{"formula": "AgPd9Sn2", "sg": "P4/mmm, no. 123", "case": "neutral point defect C_i, 24-atom cell, μi = μi(pure element)", "xc": "PET-OMAD-S (machine-learned potential)", "E_form [eV]": 1.41}